Computed values

According to DFT-r2SCAN, an O atom (neighbours Ga at 1.83 Å (which has 4 O), In at 2.16 Å (5 O), In at 2.33 Å (6 O), In at 2.44 Å (5 O); 3.4 Å from the defect) at an O vacancy with one H 2.1 Å away (charge 0; as H on metal; the missing O was bonded to 2 In and 1 Zn; the metals nearest to the vacant site are In at 2.1 Å, In at 2.1 Å, Zn at 2.4 Å, Zn at 3.6 Å and Zn at 3.6 Å) in low-density non-crystalline InGaZnO₄ (mass density 5.53 g/cm³) (remark: a learned potential made the glass; the structure isn't a minimum in HSE06; it may ionize in a larger cell; this form is never the stable one in HSE06) has a s-orbital spin population in the atom's PAW sphere of 0.005 electrons and a p-projected spin density integrated over the atomic PAW sphere of 0.027 electrons.